DFT results

We ran r2SCAN meta-GGA on LiPd$_{2}$Cu (space group Fm$\bar{3}$m) and found that its magnetic moment per atom is 0.0 μB per atom. When K$_{2}$PdPt (space group Pmma) is calculated with optB86b-vdW (remark: the magnetic order is undecided), the magnetic moment per atom is 0.0 μB per atom. We ran DFT (PBEsol) on NiAs-type NiBi (space group P6$_{3}$/mmc) and found that its magnetic moment per atom is 0.0 μB per atom. When Si3(BO3)4 (space group I-43d) is calculated with r2SCAN meta-GGA, the magnetic moment per atom is 0.0 μB per atom. When TaReO6 (space group R3) is calculated with r2SCAN meta-GGA, the magnetic moment per atom is 0.0 μB per atom. When KHg2Sn2 (space group I4/mmm) is calculated with DFT (PBE), the magnetic moment per atom is 0.0 μB per atom. We ran r2SCAN meta-GGA on Cs$_{2}$TlIrBr$_{6}$ (space group Fm$\bar{3}$m) and found that its magnetic moment per atom is 0.0 μB per atom. When NiAlSi$_{2}$ (space group R$\bar{3}$m) is calculated with r²SCAN+rVV10, the magnetic moment per atom is 0.0 μB per atom.